| formula | symmetry | case | theory | remark | result |
|---|---|---|---|---|---|
| Li2VAlO4 | Pmmn | - | r2SCAN+D3(BJ)-ATM | doubtful | hole effective mass (harmonic mean over directions) 2.642 m₀ |
| GePb$_{3}$C$_{3}$Sn | Cm, #8 | - | DFT (LDA) | - | density of states N(E) averaged over approximately E$_{F}$ ± 0.4 eV 0.086 states/eV per atom |
| intermetallic Fe$_{3}$CoNi$_{2}$(1 1 0) slab | Pmmm, #47 | 6.2 Å slab | DFT-PBE | - | magnetization M 1.86 μB per atom |
| Al$_{4}$P$_{3}$As | I2$_{1}$2$_{1}$2$_{1}$, #24 | - | GFN1-xTB (tight binding) | - | largest normal-mode wavenumber at the simulation cell's Brillouin-zone center 417.6 cm^-1 |